TaMn2S6 (C2/m) by r2SCAN+rVV10 => mean distance from Mn to its 6 nearest neighbours 2.338 Å